DFT (r2SCAN) predicts that La2PtCu (space group Pmc2_1, no. 26) has an unscreened Drude plasma energy of 3.12 eV, a lowest bare plasma energy over all polarisations of 3.02 eV, a position of the lowest plasmon resonance of 11.23 eV, a localized surface plasmon resonance quality factor −ε1/ε2 at 633 nm of 0.20, a solar absorptivity of the opaque material of 42 % and a fraction of daylight transmitted by a 10-nm-thick film of 33 %. DFT (r2SCAN) gives LaY2Al3 (space group P4/mmm) a La 5d orbital occupancy per atom of 2.3, a centre of gravity of the occupied La 5d states with respect to the Fermi energy of -1.95 eV, a La 4f orbital occupancy per atom of 0.2, a centre of gravity of the occupied La 4f states with respect to the Fermi energy of -1.10 eV, an Y 4d orbital occupancy per atom of 2.2 and a centre of gravity of the occupied Y 4d states with respect to the Fermi energy of -2.14 eV.